Task: estimate the r²SCAN result for vacancy-assisted Pd migration in Os (P63/mmc) (on the Os sublattice, in a pair with one Os vacancy) (remark: this method missed its lab check on differences between solutes).
Answer: activation energy of diffusion with equilibrium vacancies 6.07 eV and activation energy of diffusion at a fixed vacancy concentration 2.80 eV